Computed values

orthorhombic NiCuAl(100) (Imm2), 5.5 Å thick by PBE -> work function Φ 4.33 eV
NaCaHSiO4 (P21), Mg substituting for Na, 1 in 4 by PBEsol -> computed max. energy gap near EF 4.072 eV, computed electronic gap between occupied and empty levels 0.000 eV
orthorhombic Hf2TiC3(010) (Cmmm), 13.5 Å thick by PBEsol -> work function Φ 4.29 eV
rhombohedral CdZn2O3 (R3) by PBE0 -> computed max. energy gap near EF 2.478 eV, computed electronic gap between occupied and empty levels 2.478 eV
rhombohedral In2TeSe (R3m), freestanding sheet, 3L by PBEsol+D3(BJ) (remark: doubtful) -> ionization potential 4.85 eV
rhombohedral Pb4CdSTe4(11-20) (R3m), 4.4 Å thick by SCAN (remark: doubtful: it includes the strain energy of another functional's geometry) -> E_surf 0.19 J/m^2
tetragonal WSi2 (I4/mmm), neutral O interstitial, 27-atom cell, Si-rich by PBE -> formation energy 2.02 eV
trigonal LaYS3(11-20) (P3m1), 4.5 Å thick by PBEsol -> E_surf 0.59 J/m^2